PBE+D3(BJ) gives Sb6SeTe8 (space group Cm) (applied [010]–[001] shear of +1.2%) a mean nearest-neighbour (NN) spacing of 2.983 Å, a shortest Se nearest-neighbour distance of 2.798 Å and a longest Se–X distance (X = first-shell neighbor) of 2.852 Å.
DFT-PBE predicts that monoclinic Na2CO3 (+3% biaxial strain parallel to (010), zero out-of-plane strain) has a mean nearest-neighbour (NN) spacing of 1.707 Å, a shortest C nearest-neighbour distance of 1.303 Å and a longest C–X distance (X = first-shell neighbor) of 1.307 Å.
DFT-PBEsol predicts that Sc4Al3N7 (space group Immm) (+2.4% biaxial strain parallel to (001), zero out-of-plane strain) has a mean nearest-neighbour (NN) spacing of 2.141 Å, a shortest Al nearest-neighbour distance of 2.062 Å and a longest Al–X distance (X = first-shell neighbor) of 2.237 Å.
DFT-PBEsol predicts that a freestanding sheet of GaS (remark: doubtful) has a mean nearest-neighbour (NN) spacing of 2.328 Å and a mean distance between the sulfur site and the 3 closest atoms of 2.328 Å.
DFT-PBEsol predicts that InGa4AlN6 (space group P3m1) (uniaxial [0001] strain of -3%, laterally clamped) has a mean nearest-neighbour (NN) spacing of 1.918 Å, a shortest Al nearest-neighbour distance of 1.863 Å and a longest Al–X distance (X = first-shell neighbor) of 1.930 Å.
PBE+D3(BJ) predicts that VMoS2Se2 (space group P-6m2) (at the lattice parameters of TaMoS2Se2) has a mean nearest-neighbour (NN) spacing of 2.458 Å and a mean distance between the vanadium site and the 6 closest atoms of 2.483 Å.
DFT (LDA) predicts that IrNbS (space group Pmn21) (at the lattice parameters of IrSbS) has a mean nearest-neighbour (NN) spacing of 2.415 Å and a mean distance between the niobium site and the 4 closest atoms of 2.481 Å.
DFT-r2SCAN gives HfWN2 (space group P-6m2) (uniaxial [1-100] strain of +3%, laterally clamped) a mean nearest-neighbour (NN) spacing of 2.210 Å, a shortest W nearest-neighbour distance of 2.185 Å and a longest W–X distance (X = first-shell neighbor) of 2.291 Å.
DFT-PBE gives PtCoNi2 (space group R3m) (at the lattice parameters of PtPdNi2) a mean nearest-neighbour (NN) spacing of 2.584 Å and a mean distance between the cobalt site and the 12 closest atoms of 2.663 Å.
DFT-PBE predicts that a freestanding sheet of LaOBiS2 (biaxially strained in plane by +1.6%) has a mean nearest-neighbour (NN) spacing of 2.539 Å, a height difference Δz between the highest and lowest atoms of 10.95 Å, a shortest S nearest-neighbour distance of 2.493 Å and a longest S–X distance (X = first-shell neighbor) of 2.918 Å.
DFT-PBE gives ordered Hf0.25Zr0.75O2 (space group Pmmm) (at the lattice parameters of HfTi3O8) a mean nearest-neighbour (NN) spacing of 2.002 Å and a mean distance between the zirconium site and the 6 closest atoms of 2.013 Å.
DFT-PBE gives Ti3CoPd2Ge3 (space group Amm2) (applied [010]–[001] shear of +1.5%) a mean nearest-neighbour (NN) spacing of 2.494 Å, a shortest Ti nearest-neighbour distance of 2.635 Å and a longest Ti–X distance (X = first-shell neighbor) of 3.085 Å.
DFT-PBE predicts that a freestanding sheet of HfTaSe4 (biaxially strained in plane by +1%) has a mean nearest-neighbour (NN) spacing of 2.637 Å, a height difference Δz between the highest and lowest atoms of 3.233 Å, a shortest Se nearest-neighbour distance of 2.624 Å and a longest Se–X distance (X = first-shell neighbor) of 2.685 Å.
DFT-PBEsol predicts that CsKPtF6 (space group F-43m) (uniaxial [111] strain of +3%, laterally clamped) has a mean nearest-neighbour (NN) spacing of 2.185 Å, a shortest F nearest-neighbour distance of 1.951 Å and a longest F–X distance (X = first-shell neighbor) of 1.953 Å.
DFT (LDA) gives La2Mn3AuSi4 (space group P-4m2) (+1.5% biaxial strain in the (001) plane, other dimensions held) a mean nearest-neighbour (NN) spacing of 2.562 Å, a shortest Si nearest-neighbour distance of 2.343 Å and a longest Si–X distance (X = first-shell neighbor) of 2.593 Å.
PBE+D3(BJ) predicts that MoPtS4 (space group P-3m1) (uniaxial [0001] strain of +2%, laterally clamped) has a mean nearest-neighbour (NN) spacing of 2.420 Å, a shortest Pt nearest-neighbour distance of 2.395 Å and a longest Pt–X distance (X = first-shell neighbor) of 2.465 Å.
DFT (LDA) gives Ti3Co3GeSi2 (space group P-6) (uniaxial [1-100] strain of +2.4%, laterally clamped) a mean nearest-neighbour (NN) spacing of 2.390 Å, a shortest Si nearest-neighbour distance of 2.298 Å and a longest Si–X distance (X = first-shell neighbor) of 2.586 Å.
DFT-r2SCAN predicts that NbC (space group Fm-3m) (on the lattice of ZrC) has a mean nearest-neighbour (NN) spacing of 2.357 Å and a mean distance between the niobium site and the 6 closest atoms of 2.357 Å.
DFT-PBE predicts that Sr7CaTi8O24 (space group Pm-3m) (+1% biaxial strain parallel to (111), zero out-of-plane strain) has a mean nearest-neighbour (NN) spacing of 2.133 Å, a shortest Sr nearest-neighbour distance of 2.783 Å and a longest Sr–X distance (X = first-shell neighbor) of 2.827 Å.
DFT-PBE gives LiBiO3 (space group R-3c) (at the lattice parameters of LiNbO3) a mean nearest-neighbour (NN) spacing of 1.848 Å and a mean distance between the bismuth site and the 6 closest atoms of 2.065 Å.
DFT-PBEsol gives ordered Ga0.2Sc0.8N (space group I4/m) (at the lattice parameters of InSc4N5) a mean nearest-neighbour (NN) spacing of 2.241 Å and a mean distance between the gallium site and the 6 closest atoms of 2.251 Å.
DFT-PBEsol gives ordered Mg0.25Zn0.75O (space group P3m1) (-3.6% biaxial strain parallel to (0001), zero out-of-plane strain) a mean nearest-neighbour (NN) spacing of 1.925 Å, a shortest Mg nearest-neighbour distance of 1.910 Å and a longest Mg–X distance (X = first-shell neighbor) of 1.929 Å.
DFT-r2SCAN predicts that HfZrTi2S8 (space group C2/m) (on the lattice of HfZrSn2S8) has a mean nearest-neighbour (NN) spacing of 2.498 Å and a mean distance between the titanium site and the 6 closest atoms of 2.485 Å.
DFT-PBE gives ZrTi2Zn2Sn2 (space group Fmmm) (at the lattice parameters of ZrTi2Cd2Sn2) a mean nearest-neighbour (NN) spacing of 2.841 Å and a mean distance between the zinc site and the 9 closest atoms of 2.900 Å.